According to HSE06, a tetragonal Ga₅AgMg₄(110) slab [P4/mmm] (t_film = 8.5 Å) has a computed electronic band gap of 0.00 eV. According to SevenNet-0 (machine-learned potential), orthorhombic AlGa₄La [Cmcm] has a bulk modulus B of 59 GPa. According to HSE12, a triclinic BaI₄(010) slab [P-1] (t_film = 15.7 Å) has a computed E_g^dir of 2.566 eV. At the PBEsol level, the (100) surface of CaRhSiN [P4/nmm] (3.9 Å film) shows an IP of 3.59 eV. According to LDA, a cubic AlNiP(110) slab [F-43m] (t_film = 3.8 Å) (remark: doubtful: it includes the strain energy of another functional's geometry) has a γ_surf of 1.53 J/m². According to r²SCAN+rVV10, a tetragonal MnCuCs₂Cl₆(100) slab [I4/mmm] (t_film = 7.2 Å) has an IP of 5.84 eV. According to r²SCAN+rVV10, the neutral nickel vacancy (V_Ni) (next to 8 Ir and 4 Ni) in tetragonal Ni₅Ir₄ [I4/mmm] (nickel-rich, 27 atoms/cell) has an E_form of 1.37 eV. According to TASK, tetragonal NiCo₅Se₈ [I-4m2] has a DOS within ~0.4 eV of E_F of 0.602 states/eV per atom. According to PBEsol, rhombohedral MoVNbHfO₆ [R3] (remark: doubtful) has a net magnetization of 0.20 Bohr magnetons per atom. According to r²SCAN+SOC, tetragonal Ti₄GeSi [P4/mcc] has a DOS within ~0.4 eV of E_F of 0.556 states/eV per atom. According to mBEEF, cubic cadmium oxide [Fm-3m] has an energy at which optical absorption first reaches 10 per micrometre of 2.342 eV, a reflectance at 589 nm of 19.43 %, an index of refraction n for 589 nm light of 2.509, a k at 589 nm of 0.378, an index of refraction n for 193 nm light of 2.015 and a k at 193 nm of 0.702. Experiment gives it a refractive index of 2.49 (NaCl type, average over various wavelengths). According to BEEF-vdW, the neutral oxygen vacancy (V_O) (next to 1 Ag, 1 Ni and 2 Pt) in orthorhombic PtNiAgO₄ [Imma] (28-atom supercell, elemental reference states) (remark: doubtful: it includes the strain energy of another functional's geometry) has an E_form of 1.29 eV. According to r²SCAN+rVV10, triclinic Fe₃Li₃Cs₃AsS₅ [P1] (far configuration) (remark: doubtful: it includes the strain energy of another functional's geometry) has a pairwise interaction energy ΔE_int (positive = repulsive) of -0.032 eV. At the PBEsol level, tetragonal Pt₂Pd₄Mg₂B [I4/mmm] shows a ΔH_f of -0.64 eV/atom. According to rVV10, a sheet of trigonal SbTeCl [P3m1] (3-layer stack) (remark: doubtful) has a workfunction of 6.93 eV. According to r2SCAN, strontium at the silver position (Sr_Ag) in α′-InAg₃ [Pm-3m] (sublattice concentration 1/24) has a DOS within ~0.4 eV of E_F of 0.326 states/eV per atom. At the PBEsol level, trigonal BiInBa [P3m1] shows a hole conductivity effective mass (directional harmonic mean) of 0.276 m0. At the r2SCAN level, a neutral tungsten-on-tantalum antisite defect (W_Ta) (next to 12 Co, 3 Ta and 1 W) in trigonal Co₈WNbTa₂ [P3m1] (simulation box of 36 atoms) shows a mean radial displacement of the defect's first coordination shell (positive outward) of -0.017 Å and a largest atomic shift in the host crystal of 0.063 Å. According to PET-OMat-S (machine-learned potential), lithium at the copper position (Li_Cu) (site 2 of 2) in tetragonal Cu₃Pt [I4/mmm] (sublattice concentration 1/24) has a ΔE_sub of -0.62 eV. According to r2SCAN, Ag substituting for Cu in MgCuIn4 [I4/mcm] (1 in 4) (remark: doubtful) has a DOS within ~0.4 eV of E_F of 0.283 states/eV per atom. According to MGGAC, a sheet of monoclinic Ga₂Se₅ [C2/m] (2-layer stack) has an IP of 5.96 eV. According to PBEsol+DMFT, a monoclinic Ni₃Pt₅Co₂(100) slab [C2/m] (t_film = 4.1 Å) has a max. long-lived d moment (PM state) of 1.817 Bohr magnetons and a max. d-shell μ_inst of 2.005 Bohr magnetons. At the HSE06 level, monoclinic Zn₂CdBeS₄ [Cm] shows a computed largest spacing between adjacent energy levels near the Fermi level of 3.131 eV and a computed ε(lowest unoccupied) − ε(highest occupied) of 3.131 eV. At the PBEsol level, orthorhombic Fe₃B₄ [Immm] shows a bulk modulus B of 294 GPa. At the HSEsol level, a cubic AlCuIrZr(110) slab [F-43m] (t_film = 8.9 Å) shows a computed electronic band gap of 0.00 eV. According to RS-DDH, the neutral fluorine vacancy (V_F) (site 1 of 3) in monoclinic MgB₂F₈ [C2/m] (simulation box of 33 atoms) has a computed ε(lowest unoccupied) − ε(highest occupied) of 6.926 eV, a total spin moment m_s of the cell of 1 Bohr magnetons and a highest spin magnetic moment among all atomic sites of 0.146 Bohr magnetons. According to HSE06, a monoclinic SnAgPd₄(100) slab [C2/m] (t_film = 12.6 Å) has a DOS within ~0.2 eV of E_F of 0.317 states/eV per atom. According to r2SCAN, a neutral P vacancy in SrAl2P2 [P63/mmc] (40-atom cell, from the pure elements) has an E_form of 3.87 eV. According to SG4, rhombohedral Ni₂Co₃CuS₈ [R3m] has a DOS within ~0.4 eV of E_F of 0.479 states/eV per atom. At the r2SCAN level, an orthorhombic In₃Ca₂(100) slab [Fdd2] (t_film = 8.1 Å) shows a mean distance to the closest neighbouring atom of 3.055 Å, a slab thickness d between the centres of the outermost atoms of 6.596 Å and a minimum interatomic distance of 2.913 Å. According to PET-MAD-S 1.6 (machine-learned potential), Ti substituting for Hf in Hf4AlP [I422] (1 in 16) has a ΔE_sub of 0.23 eV. At the r2SCAN level, germanium at the carbon position (Ge_C) in rock-salt titanium carbide [Fm-3m] (sublattice concentration 1/27) shows a DOS within ~0.4 eV of E_F of 0.152 states/eV per atom.